With DFT (r2SCAN), we obtain for the Σ13 (001) twist grain boundary in fcc Cu (remark: not checked against measurements) a work of separation of the interface of 2.76 J/m^2.

Calculations on HCOOH adsorbed on bare β-Ga2O3(010) (coverage 0.73 per nm², intact) with r2SCAN+rVV10 (remark: the surface is metastable, as it has a lower form; at best metastable, as a reacted form is lower in r2SCAN+rVV10; a bond of the surface opens) yield a shortest O-Ga bond length between adsorbate and surface of 1.86 Å, a shortest C-O bond length between adsorbate and surface of 1.46 Å, a shortest hydrogen bond (O-H···O), adsorbate H to acceptor of 1.55 Å, a largest-magnitude change in C-O bond length on adsorption (signed) of 0.213 Å, a largest-magnitude change in O-H bond length on adsorption (signed) of 0.036 Å and a largest-magnitude change in C-H bond length on adsorption (signed) of -0.002 Å.

With PBE0-D3(BJ)//ωB97X-D3(BJ), we obtain for gaseous SiMe2 (name: dimethylsilicon) (remark: not checked against measurements) a vertical ionisation energy (VIE) of 8.04 eV, an adiabatic ionisation potential (AIP) of 7.56 eV, a vertical electron affinity of 0.42 eV and a vertical detachment energy of the anion of 0.61 eV.

Calculations on SiHCl3 adsorbed on bare θ-TaN(0001), ending in Ta (coverage 1.12 per nm², reacted: split into SiH (on Ta) and 3 × Cl (on Ta), 3 Si-Cl bonds opened) with rev-vdW-DF2 (remark: the same calculation in r2SCAN+rVV10 missed its lab check; the surface is metastable, as it has a lower form; other products may be lower) yield an energy of reactive adsorption from the gas phase, negative for exothermic adsorption of -6.78 eV.